Simulation summary

* amorphous Si3N4 with 4.3 NH2 and 4.3 NH per nm², C atom (bonded to 3 H and C) of intact adsorbed butanal, coverage 0.86 per nm²: r²SCAN ΔSCF on r²SCAN+rVV10 geometries (remark: not checked against measurements; one small patch, and a learned potential made the glass; the surface is metastable, as it has a lower form; at best metastable, as a reacted form is lower) core-level C 1s binding-energy shift (relative to C bonded to 3 H and C in gaseous butanal) -1.10 eV, initial-state part of the C 1s shift (relative to C bonded to 3 H and C in gaseous butanal) -0.18 eV, final-state (screening) part of the C 1s shift (relative to C bonded to 3 H and C in gaseous butanal) -0.92 eV
* SiO2 (amorphous, dried, strained and exposed Si, free OH: 1.4/nm²), C atom (bonded to N and 2 C; C-N 1.37 Å, C-C 1.39 to 1.40 Å) of intact adsorbed benzotriazole, adsorption density 0.69 nm⁻²: r²SCAN ΔSCF on r²SCAN+rVV10 geometries (remark: not checked against measurements; one small patch, and a learned potential made the glass; the surface is metastable, as it has a lower form) core-level C 1s binding-energy shift (relative to C bonded to N and 2 C in gaseous benzotriazole, 1.36, 1.39 and 1.41 Å from its heavy neighbours) 1.33 eV, initial-state part of the C 1s shift (relative to C bonded to N and 2 C in gaseous benzotriazole, 1.36, 1.39 and 1.41 Å from its heavy neighbours) 2.04 eV, final-state (screening) part of the C 1s shift (relative to C bonded to N and 2 C in gaseous benzotriazole, 1.36, 1.39 and 1.41 Å from its heavy neighbours) -0.71 eV
* clean (100) surface of TiN, C atom (bonded to O and Mo; one of 5 alike) of intact adsorbed Mo(CO)6, adsorption density 0.86 nm⁻²: r²SCAN ΔSCF on r²SCAN+rVV10 geometries (remark: not checked against measurements; a charge-transfer final state, so the main line may lie higher) chemical shift ΔEb of the C 1s photoelectron line after adding the work function of the surface without adsorbates, taking C attached to O and Mo in gas-phase Mo hexacarbonyl as zero -4.13 eV, final-state (screening) part of the C 1s shift (relative to C bonded to O and Mo in gaseous hexacarbonylmolybdenum, after adding the adsorbate-free surface's work function) -2.97 eV
* 4H-silicon carbide in P6_3mc, point defect S_Si, 4H polytype, charge -2, on the Si site with 4 C at 1.88 to 1.89 Å, atom: C with 3 Si at 1.78 Å, 2.7 Å from the defect: r²SCAN ΔSCF (remark: such values missed their lab check) carbon 1s core-electron binding energy minus its value at the same site in the defect-free lattice -2.59 eV, C 1s core-level binding energy shift relative to the average over C sites in the perfect crystal -2.62 eV, C 1s initial-state CLS vs. the equivalent site in defect-free bulk -2.31 eV, core-hole screening component of the carbon 1s XPS chemical shift vs. the same crystallographic site in the defect-free crystal -0.28 eV
* bare Ru(0001), C atom (in C3NiO3; bonded to O and Ni, and to Ru of the surface; one of 2 alike) of the adsorbed product of the step Ni(CO)4 → Ni(CO)3* + CO*, coverage 0.99 per nm²: RPBE ΔSCF on r²SCAN+rVV10 geometries (remark: not checked against measurements; the product may have lower forms) C 1s BE shift (adsorbate-free surface WF added, ref. C bound to O and Ni in Ni(CO)4 gas) -3.30 eV
* bare Co(0001) surface, C atom (in C10H9Ru; bonded to 2 C and Ru, and to 3 Co of the surface) of reacted RuCp2 (split into C10H9Ru (on Co) and H (on Co)), adsorption density 1.19 nm⁻²: r²SCAN ΔSCF on r²SCAN+rVV10 geometries (remark: not checked against measurements; other products may be lower) ΔBE(C 1s) vs. C bonded to H, 2 C and Ru in RuCp2(g) after adding Φ of the adsorbate-free surface -0.89 eV, initial-state part of the C 1s shift (relative to C bonded to H, 2 C and Ru in gaseous RuCp2, after adding the adsorbate-free surface's work function) 1.79 eV, final-state (screening) part of the C 1s shift (relative to C bonded to H, 2 C and Ru in gaseous RuCp2, after adding the adsorbate-free surface's work function) -2.68 eV
* Si0.5Ge0.5(100) passivated with OH on the Si end and H on the Ge end of every dimer, switching sides from one dimer to the next in the row, C atom (in C6H18HfN3; bonded to 3 H and N; one of 6 alike) of the adsorbed product of the step O-H* + Hf(NMe2)4 → O-Hf(NMe2)3* + HNMe2, adsorption density 0.82 nm⁻²: r²SCAN ΔSCF on r²SCAN+rVV10 geometries (remark: not checked against measurements; one random arrangement of the alloy; the product may have lower forms) C 1s CLS vs. the C site with one N and 3 H as bonded neighbours in gas-phase TDMAHf -0.65 eV, initial-state C 1s binding energy shift (vs. C bound to 3 H and N in gaseous TDMAH) 0.20 eV, final-state (FS) term of the C 1s CLS vs. C coordinated by 3 H and N in a free TDMAH molecule -0.85 eV
* bare Cu(111) surface, C atom (bonded to 2 O and C) of intact adsorbed tBuCOOH, adsorption density 1.14 nm⁻²: PBEsol ΔSCF on r²SCAN+rVV10 geometries (remark: not checked against measurements) core-level C 1s binding-energy shift (relative to C bonded to 2 O and C in gaseous tBuCOOH, after adding the adsorbate-free surface's work function) -2.12 eV
* bare RuAl(110), C atom (bonded to H and 2 C, and to Ru of the surface; one of 4 alike) of intact adsorbed aniline, coverage 1.00 per nm²: r²SCAN ΔSCF on r²SCAN+rVV10 geometries (remark: not checked against measurements) shift in carbon 1s binding energy, after addition of the substrate's work function before adsorption, from that of carbon bonded to H and 2 C in aniline vapour (1.39 and 1.39 Å from its non-hydrogen neighbours) -1.09 eV, initial-state part of the C 1s shift (relative to C bonded to H and 2 C in gaseous aniline, 1.39 and 1.39 Å from its heavy neighbours, after adding the adsorbate-free surface's work function) 1.69 eV, final-state (screening) part of the C 1s shift (relative to C bonded to H and 2 C in gaseous aniline, 1.39 and 1.39 Å from its heavy neighbours, after adding the adsorbate-free surface's work function) -2.78 eV
* hydroxylated (-111) surface of monoclinic HfO2 with 2.3 terminal and 2.3 bridging OH groups per nm², C atom (in C9H17HfN2O3; bonded to H, 2 C and Hf; one of 5 alike) of the adsorbed product of the step O-Hf(C5H5)(NMe2)2* + O3 → O-Hf(C5H5)(NMe2)(NMeCH2-OOOH)* (earlier: HfCp(NMe2)3 binds at O-H and loses NMe2 as HNMe2), adsorption density 0.76 nm⁻²: r²SCAN ΔSCF on r²SCAN+rVV10 geometries (remark: not checked against measurements; the product may have lower forms) C 1s CLS (zero at C attached to H, 2 C and Hf in gas-phase Hf(C5H5)(NMe2)3) -0.22 eV, initial-state part of the C 1s shift (relative to C bonded to H, 2 C and Hf in gaseous HfCp(NMe2)3) 0.63 eV, final-state (screening) part of the C 1s shift (relative to C bonded to H, 2 C and Hf in gaseous HfCp(NMe2)3) -0.85 eV
* hydroxylated monoclinic ZrO2(-111), with 4.5 bridging OH per nm², C atom (bonded to 2 H, O and C) of intact adsorbed EtOH, coverage 0.75 per nm²: r²SCAN ΔSCF on r²SCAN+rVV10 geometries (remark: not checked against measurements; a bond of the surface opens) core-level C 1s binding-energy shift (relative to C bonded to 2 H, O and C in gaseous EtOH) -1.10 eV, initial-state part of the C 1s shift (relative to C bonded to 2 H, O and C in gaseous EtOH) 0.43 eV, final-state (screening) part of the C 1s shift (relative to C bonded to 2 H, O and C in gaseous EtOH) -1.53 eV
* bare amorphous InGaZnO4, C atom (bonded to O and Co, and to O of the surface) of intact adsorbed CoCp(CO)2, coverage 0.86 per nm²: r²SCAN ΔSCF on r²SCAN+rVV10 geometries (remark: not checked against measurements; one small patch, and a learned potential made the glass; a bond of the surface opens; less sure, as electrons probably drifted into a level that the hole pulls down) core-level C 1s binding-energy shift (relative to C bonded to O and Co in gaseous CoCp(CO)2) 0.44 eV, final-state (screening) part of the C 1s shift (relative to C bonded to O and Co in gaseous CoCp(CO)2) -1.47 eV